We ran r2SCAN ΔSCF on r2SCAN+rVV10 geometries on a surface Mo atom (bonded to 10 Mo, and to In of the adsorbate; 0.1 Å below the adsorbate-free surface's top heavy atom; one of 2 alike) beside the adsorbed product of the step InMe3 → InMe2* + Me* on adsorbate-free Mo(110) (coverage 0.89 per nm²) (remark: its lab check passed, but had no case like this; the product may have lower forms) and found that its Fermi-referenced Mo 3d5/2 XPS binding energy calibrated to a single measured peak is 227.53 eV, its ΔBE(Mo 3d5/2) vs. the substrate peak is -0.37 eV, its initial-state contribution to the Mo 3d5/2 core-level shift relative to the substrate peak is -0.31 eV and its core-hole screening contribution to the Mo 3d5/2 BE shift relative to the substrate signal is -0.06 eV.